DFT results

Crystal; Space group; Method; Result; observed
monoclinic Cl6 Fe1 Mn2; P2/m; r2SCAN+U+rVV10; "D_calc 3.21 g/cc; energy above the convex hull of competing phases 14 meV/atom"; -
orthorhombic Cs3 S4 Sb1; Pnma; diffusion Monte Carlo on cohesion (with LDA's fixed nodes); DMC atomization energy per atom 3.24 eV per atom; -
monoclinic Al1 O4 Sb1; P2/c; r²SCAN; net spin moment 0.0 μB/atom; -
Ba2Sr2Hg3O7; R-3m; r²SCAN; net spin moment 0.0 μB/atom; -
tetragonal Ag2 Cs2 F9; I-42m; r²SCAN; atomic volume 19 Å^3/atom; -
CoRhPt2Sn4; P2/m; r²SCAN; atomic volume 19 Å^3/atom; -
K6HgCl8; Fm-3m; r2SCAN+rVV10; formation enthalpy -2.0 eV per atom; -
tetragonal C2 Ta1 V1; I4_1/amd; r²SCAN; "D_calc 10.38 g/cc; energy above the convex hull of competing phases 66 meV/atom; cohesive energy 7.54 eV per atom; density of states at the Fermi level 0.40 per eV per atom"; -
orthorhombic Br1 S1 Sb1; Pnma; HSE; theoretical minimum vertical gap between the valence and conduction bands 2.57 eV; band gap = 2.22 eV (SbSI type)
rhombohedral Ag1 I2 La1 S1; R-3m; r2SCAN+rVV10; atomic volume 34 Å^3/atom; -
monoclinic (C2H6O)(Cl2); Cm; r2SCAN+D4; net spin moment 0.0 μB/atom; -
tetragonal Ba3 Hf2 O9 Zr1; P4/mmm; HSE; "theoretical minimum vertical gap between the valence and conduction bands 5.08 eV; bandgap calculated with spin–orbit coupling (SOC) 4.86 eV; D_calc 7.61 g/cc; energy above the convex hull of competing phases 0 meV/atom"; -